Computed values

* Si(100)-(2×1) surface with one NH₂ and one H per dimer and all NH₂ groups aligned on one side of the row, reaction N-H* + RuCp2 → N-Ru(C5H5)* + CpH (RuCp2 = bis(cyclopentadienyl)ruthenium), 1.18 nm² cell, gas at 10 Pa: transition-state theory on HSE06-D3(BJ)//r2SCAN+rVV10 (remark: r2SCAN+rVV10 missed its lab check on sticking probabilities; a higher saddle may lie on the way; with estimated vibrations) Arrhenius activation energy Ea with the adsorbed state as initial state, T = 250 °C 2.38 eV, decadic logarithm of the rate coefficient in s⁻¹ for reaction out of the adsorbed state at 250 °C -9.3, log10 of the back-reaction rate constant in s⁻¹ at 250 °C 8.8, log10 of the reactive sticking probability at 250 °C -20.0
* a-SiO₂ at 4.1 OH nm⁻² with surface-bound O-Mo(PhEt)(PhEt·H)* from the bis(ethylbenzene)molybdenum + O-H* step that moves H onto a PhEt ring, reaction Mo(PhEt)(PhEt·H)* + H2 → MoH(PhEt)(PhEt·H)* + H* (with that H on an atom that held the fragment, and then MoC16H22 leaves to the gas), 1.45 nm² cell, gas at 10 Pa: transition-state theory on r2SCAN+rVV10 (remark: not checked against measurements; a lower path may exist; an approximate top, which may be no true saddle; one patch of a glass that a learned potential made; the precursor's own reaction is doubtful; the saddle covers only part of the step; the slab has a lower form) Arrhenius activation energy Ea with the adsorbed state as initial state, T = 250 °C 0.98 eV, log10(ν / s⁻¹) of the reaction out of the adsorbed state at 250 °C 11.1, decadic logarithm of the rate coefficient in s⁻¹ for reaction out of the adsorbed state at 250 °C 1.7, log10 of the back-reaction rate constant in s⁻¹ at 250 °C 4.3, log10 of the reactive sticking probability at 250 °C -11.3
* amorphous HfO₂ surface bearing 6.7 OH groups per nm², reaction C5H7O2* + H2O → Hacac + OH* at a full inhibitor layer of acetylacetone (enol) (bound by Hacac + OH* → C5H7O2* + H2O; 3.3 per nm²), 1.19 nm² cell, gas at 10 Pa: transition-state theory on rev-vdW-DF2//r2SCAN+rVV10 (remark: r2SCAN+rVV10 missed its lab check on layers' densities and losses; a lower path may exist; one patch of a glass that a learned potential made; the saddle may be that of another motion) Arrhenius activation energy Ea with the adsorbed state as initial state, T = 250 °C 1.94 eV, decadic logarithm of the rate coefficient in s⁻¹ for reaction out of the adsorbed state at 250 °C -6.2, log10 of the back-reaction rate constant in s⁻¹ at 250 °C 12.0, log10 of the reactive sticking probability at 250 °C -15.6
* clean Ru(0001), reaction [C4H7O]* + HfI4 → I* + [C4H7O]HfI3* at a full inhibitor layer of butanal (bound by butanal → C4H7O* + ½ H2; 3.8 per nm²), 1.57 nm² cell, gas at 10 Pa: transition-state theory on r2SCAN+rVV10 (remark: not checked against measurements; from a constrained structure, not a true saddle; the top may be a constrained point on the way into the layer; with estimated vibrations) Arrhenius activation energy Ea with the adsorbed state as initial state, T = 250 °C 0.28 eV, log10(ν / s⁻¹) of the reaction out of the adsorbed state at 250 °C 12.4, log10 of the back-reaction rate constant in s⁻¹ at 250 °C -0.8, log10 of the site-normalised forward rate (s⁻¹) at 250 °C, reverse step neglected 0.8
* bare TaN(100), cubic phase, distorted, reaction HfCp2Cl2 → Hf(C5H5)2Cl* + Cl* (HfCp2Cl2 = dichlorobis(cyclopentadienyl)hafnium), 1.54 nm² cell, gas at 10 Pa: transition-state theory on optB88-vdW//r2SCAN+rVV10 (remark: r2SCAN+rVV10 missed its lab check on sticking probabilities; a structure isn't fully relaxed; its electronic state is in doubt; the ideal slab's distortion is peculiar to this cell) Arrhenius activation energy Ea with the adsorbed state as initial state, T = 250 °C 0.31 eV, decadic logarithm of the rate coefficient in s⁻¹ for reaction out of the adsorbed state at 250 °C 9.6, log10 of the back-reaction rate constant in s⁻¹ at 250 °C 7.9, log10 of the site-normalised forward rate (s⁻¹) at 250 °C, reverse step neglected 4.1
* hydroxylated hexagonal La2O3(0001), with 10.0 OH per nm², reaction [C6H6N]* + Ru(EtCp)2 → EtCp* + [C6H6N]Ru(EtCp) (Ru(EtCp)2 = bis(ethylcyclopentadienyl)ruthenium) at a full inhibitor layer of aniline (bound by aniline + OH* → C6H6N* + H2O; 3.3 per nm²), 1.20 nm² cell, gas at 10 Pa: transition-state theory on rev-vdW-DF2//r2SCAN+rVV10 (remark: not checked against measurements; from a constrained structure, not a true saddle; the slab has a lower form; the surface has many forms, and lower ones may exist; with estimated vibrations) Arrhenius activation energy Ea with the adsorbed state as initial state, T = 250 °C 5.60 eV, decadic logarithm of the rate coefficient in s⁻¹ for reaction out of the adsorbed state at 250 °C -41.1, log10 of the reactive sticking probability at 250 °C -53.8
* Cu(100), with half a layer of Cl in fourfold hollows (c(2×2)), reaction MoO2Cl2 → MoO2Cl2 (which only trades Cl with the surface, and is left with no bond to it), 1.01 nm² cell, gas at 10 Pa: transition-state theory on optB88-vdW//r2SCAN+rVV10 (remark: r2SCAN+rVV10 missed its lab check on sticking probabilities; a higher saddle may lie on the way; the saddle may be that of another motion) Arrhenius activation energy Ea with the adsorbed state as initial state, T = 250 °C 0.65 eV, decadic logarithm of the rate coefficient in s⁻¹ for reaction out of the adsorbed state at 250 °C 5.2, log10 of the site-normalised forward rate (s⁻¹) at 250 °C, reverse step neglected -3.3
* clean W(110), reaction Mo(cht)(CO)3 → C10H7MoO3* + H* (by C-H scission; Mo(cht)(CO)3 = tricarbonyl(cycloheptatriene)molybdenum) at a full inhibitor layer of 3-hexyne (bound by hexyne → C6H9* + ½ H2; 3.4 per nm²), 1.48 nm² cell, gas at 10 Pa: transition-state theory on r2SCAN+rVV10 (remark: not checked against measurements; from a constrained structure, not a true saddle; the top may be a constrained point on the way into the layer; with estimated vibrations) Arrhenius activation energy Ea with the adsorbed state as initial state, T = 250 °C 2.74 eV, decadic logarithm of the rate coefficient in s⁻¹ for reaction out of the adsorbed state at 250 °C -17.0, log10 of the back-reaction rate constant in s⁻¹ at 250 °C 8.3, log10 of the reactive sticking probability at 250 °C -30.0
* clean (100) surface of TiN, reaction CCTBA → Co2(CO)5(C6H10)* + CO* (CCTBA = dicobalt hexacarbonyl tert-butylacetylene) at a full inhibitor layer of aniline (bound by aniline → C6H6N* + ½ H2; 4.5 per nm²), less one molecule per cell,, 1.78 nm² cell, gas at 10 Pa: transition-state theory on rev-vdW-DF2//r2SCAN+rVV10 (remark: not checked against measurements; with estimated vibrations) Arrhenius activation energy Ea with the adsorbed state as initial state, T = 250 °C 1.70 eV, decadic logarithm of the rate coefficient in s⁻¹ for reaction out of the adsorbed state at 250 °C -3.5, log10 of the back-reaction rate constant in s⁻¹ at 250 °C 12.6, log10 of the site-normalised forward rate (s⁻¹) at 250 °C, reverse step neglected -12.5
* amorphous Si₃N₄ with 4.3 NH₂ and 4.3 NH per 100 Å² of surface, reaction N-H* + HfCl4 → N-HfCl3* + HCl at a full inhibitor layer of pinacolborane (bound by HBpin + H* → BC6H12O2* + H2; 1.7 per nm²), 1.16 nm² cell, gas at 10 Pa: transition-state theory on r2SCAN+rVV10 (remark: not checked against measurements; an unconfirmed saddle; its edge-sharing tetrahedra may be unusually reactive; one patch of a glass that a learned potential made; the slab has a lower form; with estimated vibrations) Arrhenius activation energy Ea with the adsorbed state as initial state, T = 250 °C 1.26 eV, log10(ν / s⁻¹) of the reaction out of the adsorbed state at 250 °C 13.1, decadic logarithm of the rate coefficient in s⁻¹ for reaction out of the adsorbed state at 250 °C 0.9, log10 of the back-reaction rate constant in s⁻¹ at 250 °C 10.3, log10 of the reactive sticking probability at 250 °C -1.8
* amorphous MoO3 with 4.1 OH per nm² (a model of molybdenum's native oxide), carrying the product of O-H* + Ru(tmm)(CO)3 → O-Ru(CO)3(tmm·H)*, reaction Ru(CO)3(tmm·H)* + H2 → RuH(CO)3* + tmm·H2, 1.46 nm² cell, gas at 10 Pa: transition-state theory on rev-vdW-DF2//r2SCAN+rVV10 (remark: not checked against measurements; one patch of a glass that a learned potential made) Arrhenius activation energy Ea with the adsorbed state as initial state, T = 250 °C 1.37 eV, decadic logarithm of the rate coefficient in s⁻¹ for reaction out of the adsorbed state at 250 °C -2.9, log10 of the back-reaction rate constant in s⁻¹ at 250 °C -0.8, kB T² d ln k_des/dT for the gaseous product at 250 °C 0.60 eV, log10(k_des/s⁻¹) of the gaseous product at 250 °C 11.4, log10 of the reactive sticking probability at 250 °C -14.1
* clean Pt(111), reaction Ru(tmm)(CO)3 → Ru(tmm)(CO)2* + CO* (Ru(tmm)(CO)3 = tricarbonyl(trimethylenemethane)ruthenium) at a full inhibitor layer of 3-hexyne (bound by hexyne → C6H9* + ½ H2; 3.0 per nm²), 1.67 nm² cell, gas at 10 Pa: transition-state theory on r2SCAN+rVV10 (remark: not checked against measurements; a higher saddle may lie on the way; a surface atom is drawn up, over an unknown barrier; an unconfirmed saddle; the inhibitors move aside, over an unknown barrier; with estimated vibrations) Arrhenius activation energy Ea with the adsorbed state as initial state, T = 250 °C 2.69 eV, log10(ν / s⁻¹) of the reaction out of the adsorbed state at 250 °C 11.8, decadic logarithm of the rate coefficient in s⁻¹ for reaction out of the adsorbed state at 250 °C -14.2, log10 of the back-reaction rate constant in s⁻¹ at 250 °C 1.7, log10 of the site-normalised forward rate (s⁻¹) at 250 °C, reverse step neglected -22.4
* amorphous Al₂O₃ surface bearing 7.2 OH groups per nm², reaction [C6H5N]H* + InMe3 → [C6H5N]InMe2* + CH4 (InMe3 = trimethylindium) at a full inhibitor layer of aniline (bound by aniline + OH* → C6H6N* + H2O; 4.5 per nm²), less one molecule per cell,, 1.11 nm² cell, gas at 10 Pa: transition-state theory on r2SCAN+rVV10 (remark: not checked against measurements; one patch of a glass that a learned potential made; the slab has a lower form; with estimated vibrations) Arrhenius activation energy Ea with the adsorbed state as initial state, T = 250 °C 1.50 eV, log10(ν / s⁻¹) of the reaction out of the adsorbed state at 250 °C 14.7, decadic logarithm of the rate coefficient in s⁻¹ for reaction out of the adsorbed state at 250 °C 0.2, log10 of the back-reaction rate constant in s⁻¹ at 250 °C -0.1, log10 of the reactive sticking probability at 250 °C -9.1
* W native oxide, modeled as a-WO₃ with 4.1 OH/nm², reaction O-H* + Ru(EtCp)2 → O-Ru(EtCp)* + EtCpH (Ru(EtCp)2 = bis(ethylcyclopentadienyl)ruthenium) at a full inhibitor layer of 3-hexyne (bound by hexyne + H* → C6H11*; 2.7 per nm²), less one molecule per cell,, 1.46 nm² cell, gas at 10 Pa: transition-state theory on optB88-vdW//r2SCAN+rVV10 (remark: not checked against measurements; from a constrained structure, not a true saddle; one patch of a glass that a learned potential made; with estimated vibrations) Arrhenius activation energy Ea with the adsorbed state as initial state, T = 250 °C 2.02 eV, decadic logarithm of the rate coefficient in s⁻¹ for reaction out of the adsorbed state at 250 °C -6.3, log10 of the reactive sticking probability at 250 °C -13.6
* bare C54-TiSi2(001), reaction Mo(PhEt)2 → C16H19Mo* + H* (by C-H scission; Mo(PhEt)2 = bis(ethylbenzene)molybdenum), 1.57 nm² cell, gas at 10 Pa: transition-state theory on rev-vdW-DF2//r2SCAN+rVV10 (remark: this method missed its lab check on sticking probabilities; a higher saddle may lie on the way; crowded by its periodic images; the adsorbed molecule has a nearly broken bond; the slab has a lower form) Arrhenius activation energy Ea with the adsorbed state as initial state, T = 250 °C 0.32 eV, decadic logarithm of the rate coefficient in s⁻¹ for reaction out of the adsorbed state at 250 °C 11.6
* wurtzite CoO(0001) with 5.7 bridging OH per nm² (a model of cobalt's native oxide), carrying the product of MoOF4 → MoOF3* + F*, reaction MoOF3* + H2 → MoHOF2* + HF, 1.40 nm² cell, gas at 10 Pa: transition-state theory on HSE06-D3(BJ)//r2SCAN+rVV10 (remark: not checked against measurements; a lower path may exist; a spin crossing wasn't calculated; the precursor's own reaction is doubtful; the products lie above the transition state; the saddle covers only part of the step) Arrhenius activation energy Ea with the adsorbed state as initial state, T = 250 °C 1.51 eV, decadic logarithm of the rate coefficient in s⁻¹ for reaction out of the adsorbed state at 250 °C -2.8, log10 of the reactive sticking probability at 250 °C -16.4
* model Ru native oxide: disordered RuO₂ overlayer on Ru(0001), 3.8 OH per nm², reaction C5H7O2* + H2O → Hacac + OH* at a full inhibitor layer of acetylacetone (enol) (bound by Hacac + OH* → C5H7O2* + H2O; 2.5 per nm²), 1.57 nm² cell, gas at 10 Pa: transition-state theory on optB88-vdW//r2SCAN+rVV10 (remark: r2SCAN+rVV10 missed its lab check on layers' densities and losses; a higher saddle may lie on the way; an unconfirmed saddle; its electronic state is in doubt; one patch of a glass that a learned potential made; the saddle covers only an earlier part of the step) Arrhenius activation energy Ea with the adsorbed state as initial state, T = 250 °C 1.12 eV, decadic logarithm of the rate coefficient in s⁻¹ for reaction out of the adsorbed state at 250 °C 2.8, log10 of the reactive sticking probability at 250 °C -5.2